Compound	Symmetry	Method	Calculated bandgap [eV]
Sr3Cd2As4	C2/m	r2SCAN+rVV10	0.00
pyrite-type manganese ditelluride	Pa-3	r2SCAN meta-GGA	0.00
Na2HgGeTe4	I-42m	HSEsol	0.45
ordered Ba0.75Sr0.25O	Pm-3m	GW (G₀W₀@r2SCAN)	4.05